DFT results

| crystal | case | functional | remark | result |
|---|---|---|---|---|
| non-crystalline SiO₂ with 4.1 surface OH groups per square nanometer | reaction FC6H4NH2 → C6H5FN* + H* (by N-H scission, opening one of the surface's Si-O bonds), 1.45 nm² of surface per supercell | r²SCAN+rVV10 | one patch of a glass that a learned potential made; the slab has a lower form | transition-state Bader charge of the reacting Si atom 3.29 e; transition-state Bader charge of the reacting O atom -1.59 e; transition-state Bader charge of the reacting N atom -1.40 e; transition-state Bader charge of the reacting H atom 0.53 e |
| a-Si₃N₄ slab terminated by NH₂ (4.3 nm⁻²) and NH (4.3 nm⁻²) | reaction N-H* + APTES → N-Si(OEt)2(C3H8N)* + EtOH (APTES = (3-aminopropyl)triethoxysilane), 1.16 nm² of surface per supercell | r²SCAN+rVV10 | one patch of a glass that a learned potential made; the slab has a lower form | transition-state Bader charge of the reacting Si atom 3.19 e; transition-state Bader charge of the reacting O atom -1.26 e |